DFT-PBEsol run on CdZn3S3Se [P3m1], neutral Se vacancy, 32-atom cell, from the pure elements finished: defect formation energy = 1.23 eV
DFT-HSE06 run on corundum divanadium trioxide, substitutional Ti on the vanadium site (Ti_{V}), 1 in 16 finished: total spin moment per cell = 31 μB, maximum local spin moment = 1.688 μB
DFT-PBEsol run on Ti₃VO₈ [Immm], (010) face, 9.7 Å film finished: E_vac − E_F = 5.88 eV
DFT-r2SCAN run on TaRhNi₄ [F4̄3m] finished: lattice parameter along the a axis = 6.587 Å
PET-OMat-S (machine-learned potential) run on YCoAl₅ [P4/mmm] finished: bulk modulus B_0 = 91 GPa
DFT-PBEsol run on CoAu₅, (101) surface slab, about 11 Å thick ({331} on the underlying cubic axes), with Zn for the outermost Au finished: nearest-neighbor distance averaged over all atoms = 2.579 Å, vertical height h between the lowest and highest atoms = 9.540 Å, substituent–host NN distance in the slab = 2.499 Å
DFT (LDA) run on MgSbSe₂I [C2/m], (100) face, 6.6 Å film finished: ionisation energy = 5.56 eV
N12 run on InGaAlAs₃ [C2], substitutional Sn on the As site (Sn_{As}) (next to 1 Al, 1 Ga and 2 In), 1 in 18 (remark: doubtful: it includes the strain energy of another functional's geometry) finished: substitution energy = 1.73 eV